Simulation summary

## silicon, substitutional Pd, charge +1, spin 1/2, about C3v symmetry, nucleus: Si with 4 Si at 2.35 to 2.36 Å, 3.76 Å from the atom with the most spin, mean of 3 alike
PBEsol on HSE06 geometries results
spin-up minus spin-down electron count in the atom's Voronoi cell: 0.031 electrons